First-principles data

TiBr2Cl2 [P2, no. 3] by PBE+D3(BJ) → energy of mixing from TiCl4 and TiBr4 in the P2/c structure 2.240 meV/atom